Computed values

tetragonal strontium tantalum vanadium oxide Sr2TaVO6 (I4/m) | r2SCAN+U and HSE06 | optical permittivity ε_opt: 4.52 | ionic dielectric constant: 21.3 | refractive index n: 2.13 | birefringence: 0.027 | normal-incidence reflectance below the band gap: 0.130 | clamped-ion polarisability: 16.1 Å³ per formula unit